[rev-vdW-DF2] reaction Al(CH3CH(CH2)CH3)2(Me-amd)* → Al(CH3CH(CH2)CH3)(Me-amd)* + CH3CH(CH2)CH3* on Al-terminated Ni2Al3(10-11), Me-amd: N,N'-dimethylacetamidinate (remark: the barrier may be too low, as DFT didn't follow the whole path): Al-C distance in the transition state (breaking bond) = 2.57 Å, magnitude of the transition state's imaginary frequency (rigid slab) = 49 cm-1, net Bader charge on the adsorbate in the transition state = -2.57 e, zero-point correction to the forward barrier = -0.03 eV
[rev-vdW-DF2] the reaction Al(CH3)I* → AlI* + CH3* on Al/Cu-terminated η2-CuAl(001) (axes b < c < a): Al-C distance in the transition state (breaking bond) = 3.12 Å, magnitude of the transition state's imaginary frequency (rigid slab) = 16 cm-1, net Bader charge on the adsorbate in the transition state = -0.90 e, zero-point correction to the forward barrier = -0.01 eV
[rev-vdW-DF2] the reaction Al(CH3CH(CH2)CH3)3Cl* + RuCl(CO)3* → Al(CH3CH(CH2)CH3)2Cl* + Ru(CH3CH(CH2)CH3)Cl(CO)3* on Al/Ru-terminated RuAl(110) (remark: a much lower path may exist): Al-C distance in the transition state (breaking bond) = 2.44 Å, C-Ru distance in the transition state (forming bond) = 2.54 Å, magnitude of the transition state's imaginary frequency (rigid slab) = 312 cm-1, net Bader charge on the adsorbate in the transition state = -2.17 e, zero-point correction to the forward barrier = 0.10 eV
[rev-vdW-DF2] reaction Al(CH3)2Cl* → Al(CH3)Cl* + CH3* on Al/Ni-terminated NiAl(110) precovered with 2.4 dmap per nm², 1.64 nm² cell, dmap: 1-dimethylamino-2-propoxide (remark: the layer has a lower arrangement that the search missed; the barrier may be too high, as the path starts above the reactants' lowest state; the layer rearranges into a higher form than its reference, and a lower one may exist): Al-C distance in the transition state (breaking bond) = 2.81 Å, magnitude of the transition state's imaginary frequency (rigid slab) = 18 cm-1, net Bader charge on the adsorbate in the transition state = -0.11 e, zero-point correction to the forward barrier = -0.01 eV